{"compound": "Ge(100)-(2×1):H with one H per dimer atom", "system": "RuO4 adsorbed, 1.28 nm² supercell", "method": "transition-state theory on HSE06-D3(BJ)//r²SCAN+rVV10", "remark": "not checked against measurements; an electron probably moves on adsorption; its electronic state is in doubt", "Arrhenius Ea for molecular desorption at 250 °C [eV]": 0.44, "common logarithm of k_des in s⁻¹ for the molecularly adsorbed species leaving intact at 150 °C": 9.9, "common logarithm of k_des in s⁻¹ for the molecularly adsorbed species leaving intact at 250 °C": 11.0, "common logarithm of k_des in s⁻¹ for the molecularly adsorbed species leaving intact at 350 °C": 11.6, "common logarithm of k_des in s⁻¹ for the molecularly adsorbed species leaving intact at 450 °C": 12.1}
{"compound": "amorphous HfO2 with 6.7 OH per nm²", "system": "reaction O-H* + Hf(NMe2)4 → O-Hf(NMe2)3* + HNMe2 (Hf(NMe2)4 = tetrakis(dimethylamido)hafnium) at a full inhibitor layer of (dimethylamino)dimethyl(3,3,3-trifluoropropyl)silane (bound by SiMe2(C2H4CF3)(NMe2) + H* → SiC5H10F3* + C2H7N; 1.7 per nm²), 1.19 nm² cell", "method": "HSE06-D3(BJ)//r²SCAN+rVV10", "remark": "not checked against measurements; a surface atom is drawn up, over an unknown barrier; one patch of a glass that a learned potential made; the top may be a constrained point on the way into the layer", "apparent activation energy relative to the separated reactants [eV]": 0.32, "ΔETS = ETS(with inhibitor) − ETS(without inhibitor), best site on each surface [eV]": 2.37}
{"compound": "pristine W(110)", "system": "reaction Mo(CO)6 → Mo(CO)6* (between the inhibitors) at a full inhibitor layer of (dimethylamino)dimethyl(octyl)silane (bound by SiMe2(nOct)(NMe2) → SiC11H26N* + CH3*; 1.3 per nm²), 1.48 nm² supercell", "method": "r²SCAN+rVV10", "remark": "not checked against measurements; the inhibitors move aside, over an unknown barrier; the top may be a constrained point on the way into the layer", "apparent activation energy relative to the separated reactants [eV]": -0.15, "barrier height measured from the adsorbed state [eV]": 0.52}
{"compound": "bare W-terminated WC(0001)", "system": "reaction HfCp(NMe2)3 → Hf(C5H5)(NMe2)2* + NMe2* (HfCp(NMe2)3 = (cyclopentadienyl)tris(dimethylamido)hafnium), 0.88 nm² supercell", "method": "r²SCAN+rVV10", "remark": "crowded by its periodic images", "q_Bader of the reacting W atom at the transition state [e]": 0.69, "q_Bader of the reacting Hf atom at the transition state [e]": 2.02, "q_Bader of the reacting N atom at the transition state [e]": -1.20}
{"compound": "methyl-functionalized amorphous SiO2 (model of SiOCH) with 2.8 Si-CH3/nm² and 1.4 OH/nm²", "system": "reaction O-H* + Ir(MeCp)(chd) → O-Ir(MeCp)(chd·H)* (Ir(MeCp)(chd) = (1,3-cyclohexadiene)(methylcyclopentadienyl)iridium), 1.45 nm² supercell", "method": "optB88-vdW//r²SCAN+rVV10", "remark": "r2SCAN+rVV10 missed its lab check on barriers; one patch of a glass that a learned potential made; the slab may have a lower form", "barrier height measured from the adsorbed state [eV]": 1.26, "apparent activation energy relative to the separated reactants [eV]": 0.28}
{"compound": "pristine Mo(110)", "system": "reaction MoCl5 → MoCl4* + Cl* at a full inhibitor layer of butyltrihydroxysilane (bound by Si(nBu)(OH)3 → SiC4H11O3* + ½ H2; 5.2 per nm²), less one molecule per cell,, 1.54 nm² supercell", "method": "r²SCAN+rVV10", "remark": "not checked against measurements; the reference layer relaxed to a lower form", "reaction energy from the separated reactants to the adsorbed products [eV]": -2.04}
{"compound": "Si(100)-(2×1), with one H on each dimer atom, carrying the product of RuO4 → RuO3* + O* (with further changes of bonds, opening one of the surface's Si-Si bonds, with one of its O inserted into a bond of the surface)", "system": "H2 adsorbed, 1.18 nm² supercell, gas pressure 10 Pa", "method": "transition-state theory on optB88-vdW//r²SCAN+rVV10", "remark": "not checked against measurements; the precursor's own reaction is doubtful; the reference surface relaxed to a lower form", "base-10 logarithm of the equilibrium fractional coverage of the intact adsorbate at 250 °C, without reactions": -7.3}
{"compound": "amorphous MoO3 with an OH density of 4.1 nm⁻², as a model of native Mo oxide", "system": "reaction [C5H4N]H* + HfCl4 → [C5H4N]HfCl3* + HCl at a full inhibitor layer of pyridine (bound by pyridine → C5H4N* + H*; 2.0 per nm²), 1.46 nm² supercell", "method": "rev-vdW-DF2//r²SCAN+rVV10", "remark": "not checked against measurements; from a constrained structure, not a true saddle; one patch of a glass that a learned potential made", "apparent activation energy relative to the separated reactants [eV]": 0.13}
{"compound": "(2×2) oxygen-covered Ru(0001) surface (¼ ML in threefold hcp sites)", "system": "reaction Ru(tmm)(CO)3 → Ru(tmm)(CO)2* + CO* (Ru(tmm)(CO)3 = tricarbonyl(trimethylenemethane)ruthenium) at a full inhibitor layer of (dimethylamino)trimethylsilane (bound by SiMe3(NMe2) → SiC3H9* + C2H6N*; 1.1 per nm²), less one molecule per cell,, 1.76 nm² supercell, gas pressure 10 Pa", "method": "transition-state theory on rev-vdW-DF2//r²SCAN+rVV10", "remark": "not checked against measurements; the product can fall back, so it assumes a further step that takes 1 s; with estimated vibrations", "log10(r_net / s⁻¹) per site at 150 °C, competing reactions neglected": 2.8, "log10(r_net / s⁻¹) per site at 250 °C, competing reactions neglected": 2.4, "log10(r_net / s⁻¹) per site at 350 °C, competing reactions neglected": 2.2}
{"compound": "clean TiN(100) surface", "system": "bis(1-dimethylamino-2-propoxo)copper adsorbed on a full inhibitor layer of aniline (bound by aniline → C6H6N* + ½ H2; 4.5 per nm²), 1.78 nm² supercell", "method": "r²SCAN+rVV10", "remark": "not checked against measurements; its electronic state is in doubt", "energy change on adsorption of the intact molecule (negative if bound) [eV]": -0.76}
{"compound": "amorphous WO3 with 4.1 OH per nm² (a model of tungsten's native oxide), carrying the product of O-H* + Ru(acac)3 → O-Ru(acac)2* + Hacac", "system": "reaction Ru(acac)2* + H2 → RuH(acac)* + Hacac, 1.46 nm² supercell", "method": "HSE06-D3(BJ)//r²SCAN+rVV10", "remark": "not checked against measurements; an approximate top, which may be no true saddle; an unconfirmed saddle; one patch of a glass that a learned potential made; the precursor's own reaction is doubtful", "barrier height measured from the adsorbed state [eV]": 1.33, "apparent activation energy relative to the separated reactants [eV]": 1.23}
{"compound": "product state of O-H* + MoCp2H2 → O-MoH(C5H5)2* + H2 on a-TiO2 at 4.1 OH nm⁻²", "system": "reaction MoH(C5H5)2* + H2 → MoH2(C5H5)* + CpH, 1.46 nm² supercell", "method": "rev-vdW-DF2//r²SCAN+rVV10", "remark": "not checked against measurements; a lower path may exist; one patch of a glass that a learned potential made; the reference surface relaxed to a lower form; the surface rearranged as it relaxed", "apparent activation energy relative to the separated reactants [eV]": 1.54}
{"compound": "pristine Cu(111)", "system": "Si(NCO)4 adsorbed on a full inhibitor layer of aniline (bound by aniline → C6H6N* + ½ H2; 5.4 per nm²), less one molecule per cell,, 1.48 nm² supercell", "method": "transition-state theory on optB88-vdW//r²SCAN+rVV10", "remark": "not checked against measurements; with estimated vibrations", "common logarithm of k_des in s⁻¹ for the molecularly adsorbed species leaving intact at 150 °C": 11.8, "common logarithm of k_des in s⁻¹ for the molecularly adsorbed species leaving intact at 250 °C": 13.0}
{"compound": "non-crystalline Al2O3 with 7.2 surface OH groups per square nanometer", "system": "reaction O-H* + Mo(NtBu)2(NMe2)2 → O-Mo(NtBu)2(NMe2)* + HNMe2 (Mo(NtBu)2(NMe2)2 = bis(tert-butylimido)bis(dimethylamido)molybdenum) at a full inhibitor layer of ethanol (bound by EtOH + OH* → C2H5O* + H2O; 5.4 per nm²), less one molecule per cell,, 1.11 nm² supercell, gas pressure 10 Pa", "method": "transition-state theory on HSE06-D3(BJ)//r²SCAN+rVV10", "remark": "not checked against measurements; crowded by its periodic images; from a constrained structure, not a true saddle; one patch of a glass that a learned potential made; the slab has a lower form; the top may be a constrained point on the way into the layer; with estimated vibrations", "log10(r_net / s⁻¹) per site at 150 °C, competing reactions neglected": -22.6, "log10(r_net / s⁻¹) per site at 250 °C, competing reactions neglected": -19.4, "log10(r_net / s⁻¹) per site at 350 °C, competing reactions neglected": -17.2}
{"compound": "H/4H-SiC(0001) (one H on every first-layer Si)", "system": "1.56 nm² supercell", "method": "HSE06-D3(BJ)//r²SCAN+rVV10", "remark": "on the hexagonally stacked one of this polytype's two terraces", "slab HOMO energy vs. vacuum [eV]": -6.50, "E_CBM − E_vac of the slab [eV]": -2.59}
{"compound": "hydroxylated rutile SnO2(110), with 4.7 terminal OH and 4.7 bridging OH per nm²", "system": "(cyclopentadienyl)tris(dimethylamido)hafnium adsorbed, 1.29 nm² cell, gas at 10 Pa", "method": "transition-state theory on r²SCAN+rVV10", "remark": "not checked against measurements; an electron probably moves on adsorption; sensitive to the slab's thickness", "base-10 logarithm of the equilibrium fractional coverage of the intact adsorbate at 250 °C, without reactions": -6.8}